DFT results

harmonic transition-state theory on optB88-vdW//rev-vdW-DF2 gives Ru(cyclo[C(CHCH3)CHCHCHCHCH])(chd)* → Ru(chd)* + cyclo[C(CHCH3)CHCHCHCHCH]* on Ru(0001) (chd: 1,3-cyclohexadiene) (remark: the same calculation in rev-vdW-DF2 missed its lab check on barriers; an adsorbate's ring lies on the surface, and has nearly left its metal; the barrier may be too low, as DFT didn't follow the whole path) a 200 °C forward rate constant, log10(k/s⁻¹) of 8.8, a 300 °C forward rate constant, log10(k/s⁻¹) of 9.5 and a 400 °C forward rate constant, log10(k/s⁻¹) of 9.9.

harmonic transition-state theory on r²SCAN+rVV10//rev-vdW-DF2 predicts that the elementary step cyclo[CCCH2CH2CCCH2CH2]* + O* -> cyclo[CCCH2CH2CCCH2CH]* + OH* on the Ir(100) surface (remark: the same calculation in rev-vdW-DF2 missed its lab check on barriers) has a log10 of the site-normalized forward rate constant in s⁻¹ at unit coverages, 200 °C of 3.0, a log10 of the site-normalized forward rate constant in s⁻¹ at unit coverages, 300 °C of 4.8, a log10 of the site-normalized forward rate constant in s⁻¹ at unit coverages, 400 °C of 6.0 and a log10 of the site-normalized backward rate constant in s⁻¹ at unit coverages, 300 °C of 2.0.

harmonic transition-state theory on r²SCAN+rVV10//rev-vdW-DF2 predicts that Mo(C6H6)2* dissociation into Mo(C6H6)* and C6H6* on O-precovered Mo(110) (4.6 O/nm²) (1.75 nm² cell) (remark: the same calculation in rev-vdW-DF2 missed its lab check on clean surfaces' barriers; the path may rise further; only an estimate, as no saddle converged; may be too fast, as any rise to the separated fragments isn't counted) has a 200 °C forward rate constant, log10(k/s⁻¹) of 6.1, a 300 °C forward rate constant, log10(k/s⁻¹) of 7.1 and a 400 °C forward rate constant, log10(k/s⁻¹) of 7.9.

harmonic transition-state theory on optB88-vdW//rev-vdW-DF2 gives the dissociation of adsorbed RhH(CO) into adsorbed Rh(CO) and H on Rh(111) (remark: the same calculation in rev-vdW-DF2 missed its lab check on barriers; a ligand is bound by another atom than usual) a 200 °C forward rate constant, log10(k/s⁻¹) of 11.7, a 300 °C forward rate constant, log10(k/s⁻¹) of 12.1 and a 400 °C forward rate constant, log10(k/s⁻¹) of 12.4.

harmonic transition-state theory on rev-vdW-DF2 predicts that the reaction AlH(EtCp)* → Al(EtCp)* + H* on Al-terminated NiAl(100) (remark: this method missed its lab check on barriers; an adsorbate's ring lies on the surface, and has nearly left its metal) has a 200 °C forward rate constant, log10(k/s⁻¹) of 7.2, a 300 °C forward rate constant, log10(k/s⁻¹) of 8.3, a 400 °C forward rate constant, log10(k/s⁻¹) of 9.1 and a log10 of the site-normalized backward rate constant in s⁻¹ at unit coverages, 300 °C of 8.1.

harmonic transition-state theory on RPBE//rev-vdW-DF2 gives the elementary step Hf(NH)Cl3* → Hf(NH)Cl2* + Cl* at the Hf/N-terminated (100) surface of HfN a 200 °C forward rate constant, log10(k/s⁻¹) of 4.2, a 300 °C forward rate constant, log10(k/s⁻¹) of 5.7, a 400 °C forward rate constant, log10(k/s⁻¹) of 6.8 and a log10 of the site-normalized backward rate constant in s⁻¹ at unit coverages, 300 °C of 9.3.

harmonic transition-state theory on rev-vdW-DF2 gives the reaction MoO2Br2* → MoO2Br* + Br* on Si-terminated tetragonal MoSi2(112) precovered with 4.0 N(CH3)2 per nm² (1.24 nm² cell) (remark: this method missed its lab check on clean surfaces' barriers; the surface itself rearranges; the saddle has no imaginary mode on a rigid slab; may be too fast, as any rise to the separated fragments isn't counted) a 200 °C forward rate constant, log10(k/s⁻¹) of 9.4, a 300 °C forward rate constant, log10(k/s⁻¹) of 10.0 and a 400 °C forward rate constant, log10(k/s⁻¹) of 10.4.